Computed values

We ran OFR2 on an Ag atom occupying a Zr lattice site in 1T-ZrTe₂ (1/9 substitution) and found that its density of states within about 0.4 eV of the Fermi level is 0.400 states/eV per atom.

When Pt substituting for Ir (site 1 of 2) in BaIr in P63/mmc (1 in 16) is calculated with PET-OMAD-S (machine-learned potential), the substitution energy is -0.8 eV.

When a Ti atom occupying an Yb lattice site in C15 YbCo₂ (25% Ti doping) is calculated with GGA-PBEsol (remark: doubtful; 4f moments left out), the density of states within about 0.4 eV of the Fermi level is 1.286 states/eV per atom, the spin polarisation near the Fermi level is -33.69 % and the net spin moment of the cell is 4.228 μB.

We ran r²SCAN on BiNbO₄ in C2/c, #15 and found that its lattice constant a is 7.165 Å, its lattice constant b is 11.26 Å and its lattice constant c is 5.101 Å.

When the neutral P vacancy in Mg₂Fe₃P in R-3m, #166 (periodic cell with 24 atoms) is calculated with r²SCAN (remark: not the ground state), the density of states within about 0.4 eV of the Fermi level is 0.656 states/eV per atom, the spin polarisation near the Fermi level is -46.04 %, the net spin moment of the cell is 27.4 μB and the largest spin moment on one atom is 2.742 μB.

We ran r²SCAN on an Ag atom occupying an Ir lattice site in arsenopyrite-type IrN₂ (1/16 substitution) and found that its theoretical gap between filled and empty levels is 0.000 eV.

When Se substituting for Te (8-fold site) in Ni6SbTe2 in I4mm (1 in 8) is calculated with r²SCAN, the density of states within about 0.4 eV of the Fermi level is 0.683 states/eV per atom.

We ran r²SCAN on Li₄CaSc₃ in Cmmm, #65 and found that its transverse speed of sound in a polycrystal is 3.009 km/s and its elastic Debye temperature is 348.3 K.